First-principles data

Crystal, Theory, Lowest direct exciton energy (G0W0+BSE) [eV], Calculated E_b of the optical-gap exciton [eV]
wolframite-type InTaO4, G0W0 with the Bethe-Salpeter equation (from r2SCAN), 5.25, 0.66